Relaxed structures from a DFT study of Mg on In's site next to Zn on In's site in In2O3 (Ia-3); on the In site with 6 O at a mean 2.18 Å and the In site with 6 O at a mean 2.19 Å

They can include metastable forms, forms that only their symmetry keeps from distorting, and reference structures, such as a clean host or a free molecule. Many lattices were held, and may come from another functional. Learned potentials proposed many of the starting structures, and made any amorphous part.

A supercell with the defect (62 In, 1 Mg, 96 O and 1 Zn atoms, charge -1, net moment 1 μB), relaxed in HSE06:
160
Lattice="0 -10.157 -10.157 0 -10.157 10.157 -10.157 0 10.157" pbc="T T T"
In -2.195 -10.158 -7.615
In 0 -7.618 -7.267
O -0.972 -11.56 -6.424
O -1.423 -8.806 -6.045
In -2.523 -12.376 -5.075
In -0.002 -10.155 -5.071
In 0 -5.078 -5.076
O -1.412 -13.892 -4.124
O -3.661 -8.814 -4.111
O -4.105 -11.586 -3.737
O -1.341 -11.124 -3.658
O -0.972 -6.497 -3.729
In -2.164 -15.231 -2.576
In -2.882 -10.163 -2.544
In -2.193 -5.075 -2.535
In -0.008 -17.756 -2.214
In -5.072 -12.707 -2.197
In 0 -7.618 -2.185
O -3.726 -14.274 -1.427
O -6.427 -11.132 -1.425
O -1.345 -9.185 -1.439
O -0.963 -13.815 -1.339
O -4.111 -8.739 -1.347
O -0.97 -3.662 -1.345
O -1.424 -16.577 -0.957
O -3.662 -11.504 -0.974
O -1.424 -6.423 -0.967
In -0.003 -15.238 0.001
In -2.537 -13.05 -0.009
In -7.621 -12.348 -0.008
In -5.083 -10.159 -0.002
In -0.009 -10.153 0.005
In -2.538 -7.972 0.006
In -5.074 -5.077 0.001
In -0.014 -5.102 0.035
In -2.54 -2.885 0.002
O -3.663 -16.583 0.976
O -1.425 -11.513 0.967
O -6.505 -8.812 0.97
O -3.651 -6.424 0.968
O -1.419 -1.342 0.971
O -0.972 -18.891 1.349
O -4.111 -13.816 1.342
O -6.053 -11.582 1.341
O -0.993 -8.744 1.319
O -4.096 -3.669 1.345
O -1.345 -14.273 1.426
O -8.813 -11.122 1.416
O -3.755 -9.196 1.42
O -6.421 -6.051 1.417
O -1.344 -4.097 1.416
In -0.004 -12.702 2.193
In -5.067 -7.615 2.197
In -2.89 -15.233 2.54
In -7.273 -10.16 2.543
In -2.189 -10.143 2.535
In -2.816 -5.113 2.568
Zn -0.161 -7.64 2.776
In -5.084 -12.696 2.887
In -5.074 -2.549 2.874
O -6.426 -14.27 3.648
O -4.111 -16.656 3.736
O -1.347 -16.203 3.662
O -9.207 -13.824 3.723
O -0.964 -11.589 3.729
O -3.737 -11.132 3.651
O -8.814 -9.185 3.662
O -6.05 -8.733 3.733
O -4.08 -6.508 3.734
O -1.245 -6.072 3.662
O -6.42 -4.113 3.658
O -3.73 -0.984 3.656
O -3.658 -13.892 4.109
O -6.506 -11.507 4.111
O -1.445 -8.842 4.089
O -8.737 -6.424 4.114
O -3.653 -3.744 4.097
In -0.006 -10.117 5.036
In -2.543 -17.428 5.081
In -5.087 -15.233 5.075
In -7.663 -13.067 5.063
In -2.535 -12.342 5.071
In -5.072 -10.152 5.077
In -7.614 -7.964 5.083
In -2.451 -7.259 5.068
In -5.061 -5.087 5.074
Mg -0.064 -5.036 5.087
In -7.616 -2.886 5.08
In -5.067 -0.018 5.074
O -6.525 -16.59 6.02
O -1.424 -13.892 6.045
O -8.734 -11.491 6.045
O -3.648 -8.802 6.047
O -6.5 -6.42 6.048
O -6.048 -13.821 6.416
O -4.108 -11.579 6.42
O -9.184 -8.726 6.428
O -0.945 -6.477 6.426
O -6.049 -3.663 6.421
O -6.411 -19.363 6.511
O -3.742 -16.208 6.5
O -8.825 -14.278 6.474
O -1.342 -11.12 6.488
O -6.42 -9.186 6.5
O -3.729 -6.047 6.493
O -8.814 -4.113 6.508
In -10.147 -12.729 7.246
In -5.082 -17.776 7.272
In -0.009 -12.689 7.264
In -5.062 -7.609 7.266
In -7.305 -15.223 7.599
In -7.966 -10.158 7.62
In -2.883 -10.149 7.608
In -7.274 -5.088 7.627
In -5.084 -12.699 7.957
O -3.736 -14.265 8.731
O -6.423 -11.124 8.736
O -1.345 -9.185 8.736
O -6.054 -16.647 8.795
O -8.811 -16.206 8.75
O -9.191 -11.58 8.81
O -4.11 -8.735 8.817
O -6.059 -6.508 8.818
O -8.819 -6.051 8.77
O -9.193 -1.42 8.806
O -8.741 -18.966 9.184
O -6.502 -13.889 9.186
O -3.659 -11.501 9.183
O -8.737 -8.811 9.197
O -6.496 -3.736 9.184
In -7.618 -17.429 10.152
In -7.622 -12.348 10.156
In -5.08 -10.157 10.159
In -0.003 -10.153 10.156
In -2.539 -7.961 10.154
In -7.649 -7.268 10.207
In -5.078 -5.085 10.151
O -8.736 -13.892 11.131
O -6.499 -8.809 11.136
O -8.746 -3.724 11.095
O -9.184 -16.657 11.509
O -6.057 -11.572 11.504
O -8.819 -11.127 11.587
O -3.734 -9.186 11.581
O -9.198 -6.502 11.61
O -6.429 -6.036 11.585
In -5.083 -7.615 12.353
In -10.153 -2.539 12.368
In -7.96 -15.238 12.697
In -7.304 -10.132 12.703
In -7.995 -5.034 12.676
O -8.825 -9.075 13.797
O -9.184 -13.821 13.893
O -6.03 -8.749 13.897
O -6.507 -11.499 14.259
O -8.613 -6.276 14.462
In -7.611 -8.033 15.249
O -8.745 -11.498 16.186
O -9.182 -8.755 16.589
In -7.976 -10.166 17.775
